Computed values

We ran r2SCAN meta-GGA on t-phase HfO2 (P42/nmc) with 6.25% Y (cation-site basis) and 1.56% compensating O vacancies (O-site basis) (epitaxially strained to the (001) plane of the polar phase at +2% biaxial strain, in its own lowest-energy orientation, single Hf30Y2O63 SQS) (remark: the same calculation in r2SCAN+rVV10 missed its lab check; the tetragonal cell is distorted, and is tetragonal only on average) and found that its mean static permittivity (at fixed strain) is 26.4, its static permittivity normal to the film (at fixed strain, with its fourfold axis in the film's plane) is 27.3, its lowest principal static permittivity (at fixed strain) is 17.1, its middle principal static permittivity (at fixed strain) is 27.0 and its highest principal static permittivity (at fixed strain) is 35.2.